Calculated properties

When ordered Cd0.625Hg0.375S0.5Se0.5 (R3m, rhombohedral) is calculated with PBE, the atomic volume is 28.3 Å3/atom.
When Sn2Si2SO7 (Cm, monoclinic) is calculated with PBE, the atomic volume is 13.5 Å3/atom.